| crystal | symmetry | system | method | incompressibility [GPa] |
|---|---|---|---|---|
| CaTiSeO6 | P312 | on the lattice of CaGeSeO6 | r²SCAN | 141 |
| BaSr3S4 | P4/mmm | - | r²SCAN | 50 |
| WRh3 | I4/mmm, #139 | - | GGA-PBEsol | 317 |
| PdAuIn2 | P-3m1, #164 | - | MACE-MPA-0 (machine-learned potential) | 73 |
| TaW5Ti | Fmm2, #42 | - | MACE-MPA-0 (machine-learned potential) | 279 |
| Sr3Tl | P4/mmm, #123 | lattice parameters set to Sr3Al values | r²SCAN | 21 |
| Na2ThF6 | Immm, #71 | - | r²SCAN | 49 |
| Tl3ClBr2 | P-3m1, #164 | - | HSE | 17 |